First-principles data

Mn4Ru2SiGe [P-4m2] was studied in rev-vdW-DF2 (remark: doubtful: it includes the strain energy of another functional's geometry), where its energy of mixing from Mn2RuSi and Mn2RuGe in the F-43m structure equals 2.402 meV/atom.